With r2SCAN meta-GGA, we obtain for an O atom (bonded to 2 In and 1 Ga; 3.93 Å from the defect) at interstitial H (charge -1; as a hydroxyl; nearest metals In at 2.4 Å, In at 2.5 Å, In at 2.6 Å, Ga at 2.9 Å and In at 2.9 Å) in amorphous indium gallium oxide with an atomic In:Ga ratio of 3:1 (remark: such values missed their lab check; a learned potential made the glass; it may ionize in a larger cell; metals trap two of the electrons, and in HSE06 such forms are almost never as stable as charge +1; the sign means little, as η is near 1) a ¹⁷O quadrupole coupling constant (C_Q) of 3.15 MHz and a η (EFG) of 1.
Calculations on a Ga atom (with a share of the trapped electrons; neighbours O at 1.86, 1.88 and 2.03 Å; nearest metal Zn at 2.42 Å; 1.43 Å from the defect) at an O vacancy (charge 0; the missing O was bonded to 1 Ga and 2 Zn; nearest metals Ga at 1.4 Å, Zn at 1.8 Å, Ga at 2.9 Å, Zn at 3.1 Å and Ga at 3.8 Å) in low-density a-InGaZnO4 model with ρ = 5.53 g·cm⁻³ with r2SCAN ΔSCF (remark: not checked against measurements; a learned potential made the glass) yield a Ga 2p chemical shift in binding energy, referenced to the average of all Ga sites in the defect-free film of -0.79 eV.
Calculations on Si3Ge (P-4m2) with Te on 12.5% of the Ge sites (1.5×10²¹ cm⁻³) (ordered alloy, periodic array of neutral dopants, at the undoped r2SCAN lattice, no spin-orbit coupling) with HSE06 on r2SCAN geometries (remark: this method missed its lab check) yield a calculated energy gap change due to doping, between the band edges of host character of -0.499 eV.
Calculations on vanadium on a lattice site in Si-I with r2SCAN meta-GGA (remark: this charge state isn't settled; may be far off, from a poor partition) yield a Bader charge on V for defect charge state q = 0 of 0.90 e.
Calculations on Si(nPr)(OMe)3 adsorbed on bare RuO2(110) (molecularly adsorbed at 0.85 per nm²) with r2SCAN+rVV10 (remark: the slab's magnetism is unchecked; the slab's magnetism is probably much exaggerated) yield a slab deformation energy of 0.13 eV, an E_def(adsorbate) of 0.31 eV, an interaction energy between the distorted adsorbate and distorted surface of -3.32 eV and a non-local dispersion part of the adsorption energy of -0.85 eV.
Calculations on gaseous SiPhF3⁻ (doublet, anion of: trifluoro(phenyl)silane) with ωB97X-D3(BJ) (remark: the ion is at best metastable) yield a stockholder (Hirshfeld) charge on Si of 0.49 e, a Hirshfeld charge on the phenyl ligand of -0.78 e, a Hirshfeld charge on each F atom of -0.25 e, a Hirshfeld spin population ρ_spin(Si) of 0.11, a Hirshfeld spin population on the phenyl ligand of 0.86 and a Hirshfeld spin population on each F atom of 0.01.
With r2SCAN + spin-orbit coupling, we obtain for Lu5Pb3 [P6_3/mcm] (r²SCAN geometry) a mean Fermi velocity v_F of 2.65 ×10⁵ m/s.
Calculations on atomic Mo adsorbed on Mo(110) with RPBE//rev-vdW-DF2 (remark: the same calculation in rev-vdW-DF2 missed its lab check) yield a formation energy with solid elemental Mo as reference of 0.99 eV.
Calculations on substitutional Sn on the Ge site at a perfect screw dislocation in Ge [Fd-3m] (Burgers vector 1/2⟨110⟩, line along ⟨110⟩, core structure: glide set, reconstructed with a double period, one defect per 16.1 Å of line) with r2SCAN meta-GGA yield a nearest-neighbor distance of Sn in bulk, q = 0 of 2.59 angstrom, a Lowdin charge of Sn, bulk defect in charge state 0 of 0.26 e and a defect-induced volume change upon relaxation in the bulk, charge 0 of 11.0 Å^3.
With PBE0-D3(BJ)//ωB97X-D3(BJ), we obtain for the gas-phase dissociative ionization e⁻ + BEt2Cl → BEt2 + Cl⁺ + 2 e⁻ (remark: not checked against measurements) an E_th (thermochemical, 0 K) of 18.26 eV.
With optB88-vdW//rev-vdW-DF2, we obtain for C2H6* → C2H5* + H* on the Si-terminated NiSi2(111) surface (remark: the same calculation in rev-vdW-DF2 missed its lab check) an activation energy from the adsorbed reactant of 1.61 eV and a TS energy vs. gas-phase reactant of 1.35 eV.
With transition-state theory on r2SCAN+rVV10, we obtain for the reaction N-BCl2* + NH3 → N-BCl(NH2)* + HCl (co-reactant's ligand exchange; following N-H* + BCl3 → N-BCl2* + HCl; the grafted B is bonded to one NH of the surface) on β-Si3N4(0001) surface with 6.0 NH2/nm² and 6.0 NH/nm² (1.50 nm² surface cell) (remark: this method missed its lab check on barriers; the products lie above the transition state) a common logarithm of the barrier-crossing frequency per free site, in s⁻¹, from the gas at 1 Torr and 400 °C of 4.6, a log₁₀ of the first-order rate constant for reaction from the adsorbed state, in s⁻¹, at 100 °C of 8.6, a log₁₀ of the first-order rate constant for reaction from the adsorbed state, in s⁻¹, at 200 °C of 9.5, a log₁₀ of the first-order rate constant for reaction from the adsorbed state, in s⁻¹, at 300 °C of 10.2 and a log₁₀ of the first-order rate constant for reaction from the adsorbed state, in s⁻¹, at 400 °C of 10.6.
With transition-state theory with Eckart tunneling on r2SCAN-D4//ωB97X-D3(BJ), we obtain for the vapor-phase conversion of TiI4 to Ti(N(CH3)2)I3 by protonolysis with HN(CH3)2 (byproduct HI) (remark: the same calculation in ωB97M-V missed its lab check on rates) a common logarithm of the high-pressure limiting rate coefficient in cm³ molecule⁻¹ s⁻¹ at 100 °C of -15.7, a common logarithm of the high-pressure limiting rate coefficient in cm³ molecule⁻¹ s⁻¹ at 200 °C of -15.2, a common logarithm of the high-pressure limiting rate coefficient in cm³ molecule⁻¹ s⁻¹ at 300 °C of -14.9 and a common logarithm of the high-pressure limiting rate coefficient in cm³ molecule⁻¹ s⁻¹ at 400 °C of -14.6.
Calculations on Fe on Ni's site in NiSi [Pnma] with RPBE (remark: not checked against measurements) yield a formation energy relative to the most stable Fe site in the extreme Ni-rich limit, where a native defect has zero formation energy of 0.00 eV, a formation energy relative to the most stable Fe site in the extreme Si-rich limit, where a native defect has zero formation energy of 0.00 eV and a ΔE_f relative to the most stable Fe site (midpoint chemical potentials) of 0.00 eV.
With r2SCAN+rVV10, we obtain for the reaction Mg(C5H5)2(g) + H* → MgC5H5* + C5H6(g) (exchange with a surface group; the molecule's C atom bonds to the surface group's H atom, and the rest of the molecule stays on the surface) at a surface Ga atom on Al0.25Ga0.75N(0001) with adsorbed H (H adatoms at 0.75 per surface atom, 1.04 nm² cell) (remark: not checked against measurements; one random arrangement of the alloy; other bonds change too) a reaction energy from separated reactants to separated products of 0.66 eV, a reaction energy ΔE, separated reactants → adsorbed products (before desorption) of -0.15 eV and a desorption energy of the gas-phase product of 0.81 eV.
Calculations on interstitial O at the metastable form of the coincidence interface of Al-terminated θ-CuAl2(001) with N-terminated WC-type TaN(0001) (1 solute per 1.08 nm², 3:15 surface unit cell match, twist angle 15°, TaN strain 0.1% and -3.7%) with r2SCAN meta-GGA (remark: not checked against measurements; an idealized interface, with no sites tried inside the TaN; the clean interface may be only metastable; a lower structure may exist) yield a ΔE_seg for the preferred segregation site, vs an interstitial site in bulk CuAl2 (<0 = bound) of -0.69 eV.